Computed values

WC run on MgZnSSe in R3m finished: calculated E_gap = 1.83 eV
DFT-HSE06 run on Y2Al3Si2 in C2/m finished: calculated E_gap = 0.00 eV
HSEsol run on PbTi3O7 in P21/m finished: calculated E_gap = 3.20 eV
DFT-HSE06 run on CsK2RhO2 in I4/mmm, +3% biaxial strain in the (001) plane, other dimensions held finished: calculated E_gap = 2.65 eV